First-principles data

crystal & space group & system & functional & remark & result \\
\hline
interstitial P in amorphous Ta$_{36}$Si$_{14}$N$_{50}$ & - & relaxed from the largest voids, mean over sites & r²SCAN & this method missed its lab check; a learned potential made the glass; the glass settled further at some sites; an estimate, as the glass settled further at some sites; single hops understate the barrier to diffusion & solution energy at the saddle point of the lowest-barrier hop, relative to bulk P 1.68 eV \\
beta-Ga$_{2}$O$_{3}$ & C2/m & gallium self-interstitial next to calcium substituting for gallium, charge +1, spin 1/2, on the Ga site with 6 O at a mean 2.00 Å, about C1 symmetry & PBEsol on HSE06 geometries & this charge is never the stable one & net unpaired spin on all calcium atoms combined 0.00 electrons; net unpaired spin on all gallium atoms combined 0.46 electrons; net unpaired spin on all oxygen atoms combined 0.54 electrons \\
bromine-terminated silicon (111) with one Si-Br bond per top-layer atom & - & etch step (*Si)3SiBr + HF(g) → (*Si)2SiBrF + *SiH (HF breaking the Si-Si back bond), 1.15 nm² cell & r2SCAN+rVV10 & not checked against measurements & energy of adsorption before reaction (negative = favourable) -0.21 eV; relative energy of the product at the best site found (separated reactants as zero) 0.56 eV \\
hydroxylated α-cristobalite SiO$_{2}$(101) (single silanols, 4.9 OH/nm²) & - & reaction O-AsCl2* + H2O → O-AsCl(OH)* + HCl (co-reactant's ligand exchange; following O-H* + AsCl3 → O-AsCl2* + HCl; the grafted As is bonded to one O of the surface), 1.63 nm² cell & r2SCAN+rVV10 & - & pre-reaction HOMO level of the slab relative to E$_{vac}$ -7.81 eV; position of the initial slab's lowest empty electronic state relative to E$_{vac}$ -2.57 eV; outward dipole change Δμ per cell (TS − initial surface) 0.15 e Å \\